DFT results

## BaIr2As2 [I4/mmm]
r²SCAN results
computed energy gap: 0.00 eV

## orthorhombic Sc(SO4)Cl [Pnma]
r2SCAN+rVV10 results
total magnetic moment per atom: 0.00 Bohr magnetons per atom